Simulation summary

Task: estimate the RPA@r2SCAN result for Pd3PtAg4 in C222.
Answer: energy relative to the composition-weighted average of PdAg and PtAg in their I41/amd forms -7.923 meV atom⁻¹